First-principles data

| compound | space group | system | method | remark | result |
|---|---|---|---|---|---|
| In2O3 (Ia-3) with B on 6.25% of the In sites (1.9×10²¹ cm⁻³) | - | periodic array of neutral dopants, site beside 6 O, at the undoped r2SCAN lattice, site symmetry 1, no spin-orbit coupling | LAK on r2SCAN geometries | not checked against measurements; another form is close in energy, and other methods may prefer it | number of free carriers per dopant in the host's bands 0.00 |
| CHOH adsorbed on Ir(111) precovered with 2.5 Me-amd per nm² | - | 1.61 nm² cell, Me-amd: N,N'-dimethylacetamidinate | r2SCAN+rVV10//rev-vdW-DF2 | the same calculation in rev-vdW-DF2 missed its lab check on clean surfaces; the clean surface's cell may differ in width | change in adsorption energy from the clean surface (positive if weaker) 0.27 eV |
| second transition state for Si-N bond cleavage in the silicon nitride cluster model Si(NH2)2(OH)-NHSiH3 by H3PO4 in water | - | 6 further explicit waters, etchant at 1 mol/L, associative path; at this point: 2 H transfers | ωB97M-V/SMD//B3LYP-D4 | - | Si-N Wiberg bond order (bond to the leaving group) 0.74; intrinsic atomic orbital charge on the central Si 1.76 e; intrinsic atomic orbital charge on the leaving N -1.16 e |
| corundum-type gallium(III) oxide | - | Ni substitutional on Ga (Ni_Ga), net charge: -1, number of unpaired electrons: 2 | DFT-PBEsol | - | distance from Ni to O (the 3 nearest O) 2.01 Å; stretching force constant between Ni and O (the 3 nearest O) 4.4 eV/Å²; distance from Ni to O (the 4th to 6th nearest O) 2.09 Å; stretching force constant between Ni and O (the 4th to 6th nearest O) 2.3 eV/Å² |
| diamond-cubic Ge | Fd-3m | Ga on Ge's site next to N on Ge's site, in its lowest form at each charge | hybrid DFT (HSE06) | - | relaxation volume (charge 0) -26.7 Å³; slope of the formation energy with tensile biaxial strain in the (001) plane (charge 0) 157 meV/%; slope of the formation energy with tensile strain under uniaxial stress along [110] (charge 0, minimum over orientations) 75 meV/%; slope of the formation energy with tensile strain under uniaxial stress along [110] (charge 0, maximum over orientations) 78 meV/% |
| amorphous oxide with a metal composition of In:Ga:Zn = 2:1:2 | - | O atom (bonded to 2 In and 1 Zn; 3.29 Å from the defect) at an O vacancy holding two H (charge 0; as two H on metals; the missing O was bonded to 2 In and 1 Zn; nearest metals Zn at 2.0 Å, In at 2.1 Å, Zn at 2.9 Å, In at 3.1 Å and Zn at 3.4 Å) | DFT (r2SCAN) | not checked against measurements; a learned potential made the glass; includes a lasting rearrangement of the glass; with the core hole its sign may differ | initial-state O 1s binding-energy shift (relative to its element's mean in the defect-free film) -0.30 eV; initial-state O 1s binding-energy shift (relative to the same atom without the defect) 0.43 eV |
| clean (001) face of TiSi2 in the C54 structure | - | C atom (bonded to 2 H, N and C; one of 6 alike) of intact adsorbed Ta(NtBu)(NEt2)3, coverage = 0.64/nm2 | PBEsol ΔSCF on r2SCAN+rVV10 geometries | not checked against measurements; the thin slab distorts; the surface is metastable, as it has a lower form; partly dissociated, with a bond stretched by over 18%; at best metastable, as a reacted form is lower; a bond of the surface opens | core-level C 1s binding-energy shift (relative to C bonded to 2 H, N and C in gaseous Ta(NtBu)(NEt2)3, a mean over 6 such atoms, after adding the adsorbate-free surface's work function) -1.41 eV |
| hydroxylated (-111) surface of monoclinic HfO2 with 2.3 terminal OH/nm² and 2.3 bridging OH/nm² | - | band of the bend of OH bonded to two Hf (mixed with the Hf-O stretch of OH bonded to two Hf; the 4th highest in wavenumber of 4 such; one mode per cell) at the reacting site after the step (O)2HfCl2* + H2O → (O)2HfCl(OH)* + HCl (earlier: HfCl4 binds at O-H and loses Cl as HCl, then the grafted group loses Cl as HCl to another O-H), 1.3 nm² surface cell | r2SCAN+rVV10 | the product may have lower forms; less sure, as it couples to atoms that were held | share of the named motion in the band 45 % |
| surface-fluorinated bixbyite Y2O3(111) (F coverage: 3.1 atoms/nm²) | - | ligand transfer F* + SiHCl(CH3)2 → Cl* + SiHF(CH3)2, which hands Cl to a top Y atom (originally bonded to 3 O and 3 F), 1.94 nm² supercell | rev-vdW-DF2//r2SCAN+rVV10 | r2SCAN+rVV10 missed its lab check on barriers | transition-state energy (relative to the separated reactants) 0.47 eV; reverse barrier (from the adsorbed products) 1.46 eV |
| Si2H6* → SiH3SiH2* + H* over RuSi(110) in the CsCl structure type, Ru/Si-terminated, carrying 3.1 PF3/nm² | - | supercell area of 0.97 nm² | r2SCAN+rVV10//rev-vdW-DF2 | the same calculation in rev-vdW-DF2 missed its lab check on clean surfaces' barriers; an adsorbate has partly split; it may split as it lands | activation barrier from the adsorbed reactant 0.92 eV |
| cubic scandia | Ia-3 | Zr substitutional on Sc (Zr_Sc), 6-fold O-coordinated Sc site, mean distance 2.12 Å, total magnetic moment 0 μB for q = +1 and 1 μB for q = 0 | HISS | one charge is never the lowest (negative U); this method missed its lab check | transition level above valence band (+1/0) 5.97 eV; transition level below conduction band (+1/0) 0.69 eV |
| additional B adatom on Rh(211) already carrying 11.2 B atoms/nm² | - | supercell area of 1.78 nm² | RPBE//rev-vdW-DF2 | the same calculation in rev-vdW-DF2 missed its lab check on clean surfaces | formation energy (against BH3(g) and H2(g)) -1.05 eV |